Simulation summary

CoTa₂O₆ (space group P4₂/mnm), using r2SCAN+D4 cell and atomic positions | HSE (remark: on the structure from r²SCAN+D4) | optical permittivity ε_opt 4.84
spinel CuRh₂S₄ | r²SCAN | compressional wave velocity vp 5.49 km/s | vT 2.55 km/s | θ_Debye 332 K